Computed values

compound & space group & theory & remark & result \\
\hline
AsCuSr & I4$_{1}$md & r2SCAN & - & E$_{hull}$ 53 meV/atom; cohesive energy 3.74 eV atom⁻¹; crystallographic density D$_{x}$ 5.61 g/cc \\
RhRuSbSc & F-43m & r2SCAN & - & free-carrier plasma energy without interband screening 3.29 eV; lowest plasmon energy 17.22 eV; solar-weighted absorptance of an optically thick sample 54 %; light transmittance τ$_{v}$ of a 10 nm layer 22 %; avg. Im ε$_{inter}$ for λ from 800 to 2500 nm 9.9 \\
C$_{7}$H$_{16}$F$_{3}$NO$_{3}$S & P-1 & r2SCAN+rVV10 & - & single-crystal elastic constant C45 0.9 GPa; single-crystal elastic constant C46 -0.1 GPa; single-crystal elastic constant C56 -0.2 GPa \\
As$_{2}$BiCa$_{4}$ & I-42d & r2SCAN+rVV10 & - & Bi NQCC (absolute value) 149 MHz; highest nuclear quadrupole resonance frequency of bismuth 24.8 MHz; electric field gradient V$_{zz}$ at As -6.31 ×10²¹ V/m²; quadrupole asymmetry parameter for arsenic 0.27; As NQCC (absolute value) 47.4 MHz; highest nuclear quadrupole resonance frequency of arsenic 24.0 MHz \\
CaMg3In2 & C2/m & r2SCAN & - & minimum Mg–In interatomic distance 2.88 angstrom; minimum Ca–In interatomic distance 3.33 angstrom \\
Co$_{2}$Ni$_{5}$ & C2/c & r2SCAN & - & single-crystal elastic constant C44 79.3 GPa; single-crystal elastic constant C55 134 GPa; single-crystal elastic constant C66 81.5 GPa; single-crystal elastic constant C15 9.1 GPa; single-crystal elastic constant C25 -11.4 GPa; single-crystal elastic constant C35 -1.7 GPa \\
CaRb$_{2}$Se$_{4}$Sn$_{2}$ & C2/m & r2SCAN+rVV10 & - & VB1–VB2 splitting 1.18 eV \\
AcIO$_{8}$Tc$_{2}$ & P-3m1 & r2SCAN & - & electric field gradient V$_{zz}$ at I 16.8 ×10²¹ V/m²; quadrupole asymmetry parameter for iodine 0.00; I NQCC (absolute value) 279 MHz; highest nuclear quadrupole resonance frequency of iodine 83.7 MHz \\
LaNi$_{3}$Pt$_{2}$ & P6/mmm & r2SCAN & - & bandgap calculated with spin–orbit coupling (SOC) 0.00 eV \\
Ti2TaTe6 & C2/m & r2SCAN+rVV10 & - & avg. Im ε$_{inter}$ for λ from 800 to 2500 nm 19 \\
CdMg$_{2}$S$_{4}$Zn & I-42m & r2SCAN shifted to the HSE06 gap & - & optical absorption edge at 1 μm⁻¹ (direct transitions only) 3.49 eV; calculated excess of the optical onset over the energy gap 0.03 eV; optical absorption edge at 10 μm⁻¹ (direct transitions only) 4.49 eV; absorption coefficient at 589 nm from direct transitions 0.00 per μm; ideal PCE at 0.5 μm absorber thickness (direct transitions only) 1.3 % \\
O$_{11}$PbPt$_{4}$Sr$_{4}$ & P-1 & r2SCAN & - & mean Bader effective charge Q$_{B}$ of Sr 1.61 e; mean Bader effective charge Q$_{B}$ of Pb 1.21 e; mean Bader effective charge Q$_{B}$ of Pt 1.12 e; mean Bader effective charge Q$_{B}$ of O -1.10 e \\
C$_{5}$H$_{4}$NO$_{3}$PSn & P2$_{1}$/c & r2SCAN+rVV10 & - & single-crystal elastic constant C46 -6.9 GPa \\
I$_{8}$K$_{6}$Sr & Fm-3m & r2SCAN+rVV10 & - & average Bader volume per K atom 22.9 Å^3; average Bader volume per Sr atom 20.6 Å^3; average Bader volume per I atom 61.1 Å^3 \\
SrCu2GeSi & I4mm & r2SCAN & - & Cu 3d orbital occupancy per atom 9.7; copper 3d band centre (filled states only, Fermi level at zero) -3.35 eV; Ge 4s orbital occupancy per atom 1.6; germanium 4s band centre (filled states only, Fermi level at zero) -8.67 eV; Ge 4p orbital occupancy per atom 3.5; germanium 4p band centre (filled states only, Fermi level at zero) -2.80 eV \\
DySe$_{6}$Tl$_{3}$Y$_{2}$ & C2/m & r2SCAN+rVV10 & - & electron effective mass m* 0.77 m_e \\
C$_{16}$H$_{15}$NO$_{5}$S & P-1 & r2SCAN+rVV10 & - & electron effective mass m* 42.00 m_e \\
YIrGaAl4 & P4/mmm & r2SCAN & - & ΔH$_{f}$ -0.71 eV atom⁻¹ \\
AgPu$_{2}$Ru & P4/mmm & r2SCAN & - & Ag 4d orbital occupancy per atom 9.7; silver 4d band centre (filled states only, Fermi level at zero) -5.03 eV \\
Y2MnB10 & Pbam & r2SCAN & - & logarithmic volume derivative of the magnetic moment 1.42; bulk modulus 185 GPa \\
AlHfZn$_{2}$ & P4/mmm & r2SCAN & metallic, and in good metals electrons carry most of the heat & Pugh ratio (K/G) 1.44; compressional wave velocity 5.06 km/s; speed of sound (transverse waves) 3.04 km/s; v$_{m}$ 3.36 km/s; Debye temperature (Θ$_{D}$) 396 K; minimum lattice thermal conductivity 0.97 W/m·K \\
Br$_{2}$La$_{4}$PtRh & P2/m & r2SCAN+rVV10 & - & imaginary part of the dielectric constant due to interband transitions at 3 eV 7.8; imaginary part of the dielectric constant due to interband transitions at 5 eV 6.8 \\
Al$_{2}$CrRu$_{3}$ & Cmmm & r2SCAN & - & single-crystal elastic constant C44 138 GPa; single-crystal elastic constant C55 139 GPa; single-crystal elastic constant C66 112 GPa \\
Au$_{3}$Ca$_{2}$P & Pmm2 & r2SCAN & - & Ca 3d projected DOS at the Fermi level (states/eV per Ca atom) 0.27; Au 5d projected DOS at the Fermi level (states/eV per Au atom) 0.069; P 3p projected DOS at the Fermi level (states/eV per P atom) 0.47 \\
BaHo2Te4 & Pnma & HSE06 & 4f levels left out & calculated smallest direct gap 1.34 eV; bandgap calculated with spin–orbit coupling (SOC) 1.11 eV; calculated direct band gap with SOC 1.11 eV \\
La3NiGa3 & C2/m & r2SCAN & - & ΔH$_{f}$ -0.60 eV atom⁻¹ \\
Fe$_{2}$In$_{5}$Nb$_{4}$ & P2/m & r2SCAN & - & shortest Fe–Fe bond length 2.53 angstrom; minimum Nb–Fe interatomic distance 2.55 angstrom; minimum Fe–In interatomic distance 2.74 angstrom; shortest In–In bond length 2.92 angstrom \\
C6H8N4S & C2/c & r2SCAN+rVV10 & - & electron density-of-states effective mass 6.0 m_e; effective DOS N$_{c}$ (T = 300 K) 3.7e+20 per cm³; energy distance from the lowest conduction band to the next 0.00 eV; m$_{h}$* 9.6 m_e; hole density-of-states effective mass 9.1 m_e; hole effective density of states (Nv) at 300 K 6.8e+20 per cm³ \\
La2PS & R-3m & r2SCAN+rVV10 & - & imaginary part of the dielectric constant due to interband transitions at 0.5 eV 1.5; imaginary part of the dielectric constant due to interband transitions at 0.75 eV 0.75; imaginary part of the dielectric constant due to interband transitions at 1 eV 0.34; imaginary part of the dielectric constant due to interband transitions at 1.25 eV 0.18; imaginary part of the dielectric constant due to interband transitions at 1.5 eV 0.17; imaginary part of the dielectric constant due to interband transitions at 2 eV 0.54 \\
N$_{3}$Na$_{3}$Tc & P2$_{1}$/c & r2SCAN & - & hole effective mass along a* 2.8 m_e; hole effective mass along c 4.2 m_e; effective mass of holes in the b direction 12 m_e \\
AsRh$_{2}$SbTi$_{2}$ & Pm & r2SCAN & - & electron density-of-states effective mass 1.1 m_e; effective DOS N$_{c}$ (T = 300 K) 2.8e+19 per cm³; energy distance from the lowest conduction band to the next 0.02 eV; m$_{h}$* 0.89 m_e; hole density-of-states effective mass 2.4 m_e; hole effective density of states (Nv) at 300 K 9.2e+19 per cm³ \\
CsLiNpO$_{3}$ & Cmcm & r2SCAN+U & - & Np-projected spin moment magnitude from a calculation with spin-orbit coupling 2.50 Bohr magnetons \\